Calculated properties

## aqueous-phase reaction of HF, aided by H3O⁺, with the silicon nitride model compound Si(OH)F2-NHSiH3 to break the Si–N bond, 3 additional explicit water molecules, 1 M preassociated etchant, associative pathway
LC-ωPBE-D3(BJ)/SMD//B3LYP-D4 results
remark: this method missed its lab check; ωB97M-V's Si-N barriers are far below those from measured etch rates
overall free-energy barrier ΔG‡ (25 °C, largest climb from the reactants or any earlier minimum): 52.8 kJ mol⁻¹
log10 of the Eyring rate constant per bond (s⁻¹) at 25 °C and 1 M preassociated etchant: 3.5